Task: estimate the r²SCAN-D4//PBE0-D3(BJ) result for the gas-phase reaction V(CF3)Cl3 → VCl3 + CF3.
Answer: BDE_298 173.3 kJ mol⁻¹

Q: What does r²SCAN+rVV10 give for HfO2 in the monoclinic P21/c phase (epitaxial constraint: polar phase (111), biaxial strain -3%, orientation chosen by lowest energy for this phase) (remark: not checked against measurements; the monoclinic phase is strongly distorted)?
A: The pseudocubic short-axis length is 5.005 angstrom, the second-longest pseudocubic lattice parameter is 5.126 angstrom and the largest of the three pseudocubic cell lengths is 5.322 angstrom.

Q: What does detailed balance with unit sticking on r²SCAN+rVV10//rev-vdW-DF2 give for SiCl2I2(ads) on TiSi2(021) (C49 structure, Si termination, a < c < b) (remark: the same calculation in rev-vdW-DF2 missed its lab check on binding energies)?
A: The log10 k_des (s⁻¹) at 200 °C is 12.1, the log10 k_des (s⁻¹) at 300 °C is 12.9 and the log10 k_des (s⁻¹) at 400 °C is 13.3.

Task: estimate the r²SCAN on r²SCAN+rVV10 geometries result for a Mg atom (bonded to 6 C, and to 2 O of the surface) of intact adsorbed MgCp2 on amorphous SiO2 surface with OH at an areal density of 4.1 nm⁻² (0.69 nm⁻² coverage) (remark: one small patch, and a learned potential made the glass; the surface is metastable, as it has a lower form; partly dissociated, with a bond stretched by over 18%).
Answer: Mg Bader charge (ground state) 1.67 e, q_Bader(Mg) with the core hole (hole charge included) 2.14 e and screening electrons gained by the adsorbate with the core hole (Bader count, which overstates charge transfer) 0.10

Q: What does HSE06-D3(BJ)//r²SCAN+rVV10 give for H2O adsorbed on a full inhibitor layer of acetic acid (bound by AcOH + OH* → C2H3O2* + H2O; 5.7 per nm²) on wurtzite CoO(0001) with 5.7 bridging OH per nm² (a model of cobalt's native oxide) (1.40 nm² cell) (remark: r2SCAN+rVV10 missed its lab check on layers' densities and losses)?
A: The molecular adsorption energy (negative if bound) is -0.57 eV.

Task: estimate the HSE06 on r²SCAN geometries result for an O atom (bonded to 3 Ga at 1.81 to 1.93 Å) in amorphous Ga-Zn oxide (Ga:Zn = 1:1) (defect-free, quenched sample 1) (remark: such values missed their lab check; a learned potential made the glass).
Answer: ¹⁷O quadrupolar coupling constant C_Q 5.49 MHz

Task: estimate the detailed balance with unit sticking on rev-vdW-DF2 result for SiBr4 on Si-terminated TiSi(210) (b < c < a setting) (remark: this method missed its lab check on binding energies).
Answer: log10 k_des (s⁻¹) at 200 °C 8.8, log10 k_des (s⁻¹) at 300 °C 10.0 and log10 k_des (s⁻¹) at 400 °C 10.9

Q: What does r²SCAN+rVV10 give for a freestanding TiO2 thin film with (100) surfaces and 4 cation layers derived from the orthorhombic α-PbO2-type structure (Pbcn) (indexing cell: 4.5 × 5.5 × 4.9 Å, adsorbates: none) (remark: not checked against measurements)?
A: The mean cation Bader charge QB in cation layer 1 from the surface, averaged over the upper and lower faces is 2.24 e and the mean cation Bader charge QB in cation layer 2 from the surface, averaged over the upper and lower faces is 2.36 e.

Task: estimate the r²SCAN+rVV10//rev-vdW-DF2 result for decomposition of adsorbed BHOH to adsorbed BH and adsorbed OH on the Mo(110) surface (remark: the same calculation in rev-vdW-DF2 missed its lab check).
Answer: forward activation barrier from the adsorbed reactant 1.00 eV

Task: estimate the RPBE on r²SCAN+rVV10 geometries result for Mo adatom on free-standing 1L 1H-MoSe2 with one top-face Se atom exchanged for O (remark: the same calculation in r2SCAN+rVV10 missed its lab check).
Answer: Eb at the lowest-energy site, relative to the free atom (positive = bound) 2.06 eV, ΔETS for atom permeation, referenced to the gas-phase atom -0.21 eV, energy at the most stable site relative to an adatom on the pristine sheet -1.58 eV and transition-state energy for passing through the sheet, relative to an adatom on the pristine sheet 0.26 eV

Task: estimate the HSE06 result for a single Cl-for-Se substitution in a freestanding 2H-WSe2 monolayer strained in plane to εxx = εyy = +4% (remark: depends on the cell's size; a lower bound, as the guest's own compounds aren't counted; not checked against measurements).
Answer: E_f (q = 0, W-rich, μ_Cl from Cl2 gas) 0.42 eV and E_f (q = 0, Se-rich, μ_Cl from Cl2 gas) 1.32 eV

Task: estimate the HSE06 result for Bi replacing Ga (Bi_Ga) in β-gallium sesquioxide in C2/m, #12 (Wyckoff letter i, multiplicity 4, first shell of 6 O, mean neighbour distance 2.00 Å, atoms exchanged with the pure elements) (remark: not checked against measurements).
Answer: defect formation energy at mid-gap 3.95 eV, equilibrium charge state for a mid-gap Fermi level 0.00 e, formation energy E_f of the defect with charge +2 for a Fermi level at the top of the valence band -0.16 eV, formation energy E_f of the defect with charge +1 for a Fermi level at the top of the valence band 1.85 eV and formation energy E_f of the defect with charge 0 for a Fermi level at the top of the valence band 3.95 eV

Q: What does CCSD(T)//ωB97X-D3(BJ) give for dissociative attachment of a free electron to an isolated IO molecule producing O and I⁻ (remark: not checked against measurements)?
A: The thermochemical threshold at 0 K is -0.71 eV.

Task: estimate the ωB97M-V without VV10//ωB97X-D3(BJ) result for gaseous Hf(NMe2)3(NEtMe) (name: tris(dimethylamido)(ethylmethylamido)hafnium).
Answer: molecular dipole moment 0.39 D

Task: estimate the r²SCAN+rVV10 result for the band of the bend of SiH bonded to two Ge and Si (4 modes per cell) at the reacting site before the step Si-H* + Hf(NMe2)4 → Si-Hf(NMe2)3* + HNMe2 on Si0.5Ge0.5(100)-(2×1):H (one H bonded to each dimer atom) (lateral cell size 1.2 nm²) (remark: one random arrangement of the alloy).
Answer: mean harmonic wavenumber weighted by IR intensity 616 cm^-1 and ν̃_harm with H replaced by ²H 457 cm^-1

Q: What does PBE0-D4//rev-vdW-DF2 give for gaseous Ga2(C2H7N2)2H4 in the saturated vapor over solid Ga2(C2H7N2)2H4 (C2H7N2 has SMILES CN(C)[NH-]) (molecular crystal, space group Cc, 2 formula units per primitive cell) (remark: the same calculation in rev-vdW-DF2 missed its lab check on differences between like compounds; melting and decomposition are ignored; this method overstates metal-organics' vapor pressures, on average over tenfold)?
A: The mole fraction at the temperature giving a vapor pressure of 1 Torr is 1.

Task: estimate the rev-vdW-DF2 result for the reaction Ru(dmbd)(CO)* → Ru(CO)* + dmbd* on Ru(10-11) (dmbd: 2,3-dimethylbutadiene) (remark: this method missed its lab check; close to its periodic image, so may depend on the cell's size; a much lower path may exist; no saddle, and the path may rise further).
Answer: energy barrier of the proposed pathway from the adsorbed reactant 1.06 eV

Task: estimate the PBEsol on r²SCAN geometries result for the mean line of the regular Hf atoms 3 to 5.5 Å from the metal in the amorphous HfO2 in a stack of amorphous HfO2 between Pt(111) electrodes (remark: one small model of the interface; the stack has a lower, rebuilt form; the frozen core made Hf's shifts 21% too large in test molecules).
Answer: standard deviation of the initial-state Hf 4f core-level shift across atoms 0.17 eV

Q: What does ωB97M-V//ωB97X-D3(BJ) give for the gas-phase dissociation MoCp2Me⁻ → MoCp2⁻ + CH3 (remark: not checked against measurements)?
A: The energy of dissociation at 0 K is 1.99 eV.

Q: What does rev-vdW-DF2 give for Co(CH2CHCH2)(CO) on Co/Si-terminated CoSi2(110)?
A: The intramolecular C–O bond length of the adsorbed species is 1.16 angstrom.

Q: What does r²SCAN+rVV10 give for the band of the bend of SiH bonded to two Cl and Ge (the lower in wavenumber of 2 such; one mode per cell) at the reacting site after the step SiH2Cl2(g) → SiHCl2* + H* (at the two atoms of one dimer (bare Ge and bare Ge)) on clean Si(001)-2×1 (2.4 nm² cell) (remark: not checked against measurements; this method's intensities are noisy on Si and Ge, and weak ones by twofold or more; the product may have lower forms)?
A: The IIR per cell (E ⊥ surface) is 78 km/mol.

Q: What does r2SCAN give for an In atom (bonded to 5 O; 3.86 Å from the defect) at an O vacancy (charge +2; the missing O was bonded to 2 In, 1 Ga and 1 Zn; nearest metals Ga at 2.1 Å, Zn at 2.4 Å, In at 2.4 Å, In at 2.6 Å and Ga at 3.2 Å) in amorphous In-Ga-Zn oxide (In:Ga:Zn = 2:1:2) (remark: not checked against measurements; a learned potential made the glass; without the cell's charged background, about 0.2 eV higher per unit of positive charge; with the core hole its sign may differ)?
A: The In 1s XPS binding energy shift (initial-state approximation) referenced to the mean of all In sites in the defect-free film is 0.60 eV and the defect-induced initial-state shift in the In 1s binding energy of the same atom is 0.12 eV.

Task: estimate the r2SCAN result for an interstitial nitrogen impurity at the (011) twin plane of NiSi (MnP prototype) (with 3.01 solute atoms per square nanometre) (remark: the solute changed the boundary's structure).
Answer: shortest nitrogen-silicon distance 1.74 angstrom, shortest nitrogen-nickel distance 1.96 angstrom, Bader partial charge on the N solute -2.02 e and solute-induced expansion normal to the boundary (relative to the clean boundary) 0.32 angstrom

Q: What does PBEsol give for antipolar orthorhombic (Pbca) ZrO2 with Sn on 18.8% of the cation sites (stress-free, one quasi-random Zr26Sn6O64 cell) (remark: not checked against measurements)?
A: The pseudocubic short-axis length is 5.022 angstrom, the second-longest pseudocubic lattice parameter is 5.072 angstrom and the largest of the three pseudocubic cell lengths is 5.240 angstrom.

Q: What does scalar-relativistic ωB97M-V give for the P–Ag pair (neutral atoms, isolated) (lowest potential curve found, separated-atom asymptote set to zero) (remark: not checked against measurements)?
A: The interaction energy at a separation of 1.2 Å is 40.84 eV, the interaction energy at a separation of 1.3 Å is 25.83 eV, the interaction energy at a separation of 1.4 Å is 16.18 eV, the interaction energy at a separation of 1.5 Å is 9.849 eV, the interaction energy at a separation of 1.6 Å is 5.641 eV and the interaction energy at a separation of 1.8 Å is 0.999 eV.

Task: estimate the optB88-vdW//rev-vdW-DF2 result for TaCp(CO)4 adsorbed on Al-terminated Al3Ta(110) precovered with 17.2 Al per nm² (simulation cell of 1.86 nm² in the surface plane) (remark: the same calculation in rev-vdW-DF2 missed its lab check on clean surfaces).
Answer: ΔE_ads (negative for stable adsorption) -0.68 eV and weakening of adsorption relative to the clean surface (positive if weaker) 0.21 eV

Q: What does scalar-relativistic Hartree-Fock give for the F–Ne pair (neutral atoms, isolated) (lowest-energy electronic solution found, head-on encounter, energy as ECM) (remark: not checked against measurements)?
A: The turning-point distance for a collision energy of 1000 eV is 0.2948 angstrom and the turning-point distance for a collision energy of 3000 eV is 0.166 angstrom.

Q: What does LAK on r²SCAN geometries give for an O atom (bonded to 2 In and 1 Ga; 2.90 Å from the defect) at an O vacancy (charge +2; the missing O was bonded to 3 In and 1 Ga; nearest metals In at 2.2 Å, Ga at 2.3 Å, In at 2.3 Å, In at 2.8 Å and Ga at 3.1 Å) in amorphous In-Ga oxide (In:Ga = 3:1) (remark: such values missed their lab check; a learned potential made the glass)?
A: The ¹⁷O quadrupolar coupling constant C_Q is 5.14 MHz.

Q: What does scalar-relativistic r²SCAN give for the Be–Zn pair (neutral atoms, isolated) (lowest electronic state found, unrestricted calculation)?
A: The expectation value of S² at a separation of 2.4 Å is 0.06.

Task: estimate the transition-state theory on r²SCAN+rVV10 result for the reaction [C2H3O2]* + Ru(EtCp)2 → EtCp* + [C2H3O2]Ru(EtCp)* (Ru(EtCp)2 = bis(ethylcyclopentadienyl)ruthenium) at a full inhibitor layer of acetic acid (bound by AcOH → C2H3O2* + ½ H2; 7.4 per nm²) on bare W(110) (1.48 nm² cell, gas at 10 Pa) (remark: not checked against measurements; from a constrained structure, not a true saddle; the final products' energy is unknown; with estimated vibrations).
Answer: log10 of the net rate per site in s⁻¹ at 150 °C, for this reaction in the absence of competing ones -109.2, log10 of the net rate per site in s⁻¹ at 250 °C, for this reaction in the absence of competing ones -88.7 and log10 of the net rate per site in s⁻¹ at 350 °C, for this reaction in the absence of competing ones -74.7

Q: What does B3LYP-D4/C-PCM with no outer waters give for the aqueous species SiO(C2H5O2)(OH)2⁻ (tetrahedral, singlet, ligand bound by 1 alcohol O, protonated at alcohol O; ligand, in any protonation state: ethylene glycol)?
A: The bond length from Si to the ligand's alcohol O is 1.666 Å, the Si–oxo bond length is 1.576 angstrom and the Si–OH distance is 1.664 angstrom.

Task: estimate the ωB97X-D3(BJ) result for gaseous Si(OMe)3(O2CH) (name: (formato)trimethoxysilane).
Answer: Hirshfeld atomic charge of Si 0.57 e, net Hirshfeld charge per methoxo group -0.13 e and Hirshfeld charge on the formato ligand -0.20 e